r2SCAN gives an orthorhombic CoTi(001) slab (No. 63) (7.9 Å thick) a DOS near E_F (about ±0.2 eV) of 0.814 states/eV per atom.
r2SCAN+D3(BJ)-ATM predicts that a tetragonal Ge3Ru4V(100) slab (No. 139) (10.6 Å thick) (remark: doubtful) has a DOS near E_F (about ±0.2 eV) of 0.327 states/eV per atom.
PBEsol predicts that a tetragonal Pd3TiZn2(110) slab (No. 123) (8.1 Å thick) has a DOS near E_F (about ±0.2 eV) of 0.775 states/eV per atom and a maximum atom-resolved spin moment of 0.000 Bohr magnetons.
HSEsol predicts that tetragonal Ag7Al (No. 139) has a DOS near E_F (about ±0.2 eV) of 0.233 states/eV per atom.
r2SCAN+D3(BJ)-ATM gives a cubic InNb4Se4Te4(001) slab (No. 216) (11.0 Å thick) a DOS near E_F (about ±0.2 eV) of 0.419 states/eV per atom.
LDA gives Mn2AsSb (P-6m2) a DOS near E_F (about ±0.2 eV) of 0.723 states/eV per atom, a Fermi-surface average of v_F of 3.529 10⁵ m/s, a spin polarization near the Fermi level of -13.99 % and a maximum atom-resolved spin moment of 3.135 Bohr magnetons.
PBEsol predicts that a tetragonal GaTi3Zn2(110) slab (No. 123) (4.0 Å thick) has a DOS near E_F (about ±0.2 eV) of 1.938 states/eV per atom.
HSE06 gives a hexagonal PdSbSr(11-20) slab (No. 187) (6.8 Å thick) a DOS near E_F (about ±0.2 eV) of 0.679 states/eV per atom.
r2SCAN gives a tetragonal Au2CaMg(110) slab (No. 123) (7.2 Å thick) (remark: doubtful) a DOS near E_F (about ±0.2 eV) of 0.556 states/eV per atom.
PBEsol predicts that a hexagonal Ag2In3La3Rh(10-10) slab (No. 189) (19.5 Å thick) has a DOS near E_F (about ±0.2 eV) of 0.896 states/eV per atom.
PBEsol gives the (001) surface of TiV (P4/nmm) (6.4 Å film) a DOS near E_F (about ±0.2 eV) of 1.166 states/eV per atom.
PBEsol gives Hf4AlP (I422) a DOS near E_F (about ±0.2 eV) of 0.415 states/eV per atom, a G_H of 91.77 GPa, a VRH-averaged elastic modulus E of 225.8 GPa, a C11 of 233.5 GPa, a C12 of 92.40 GPa and a C13 of 83.40 GPa.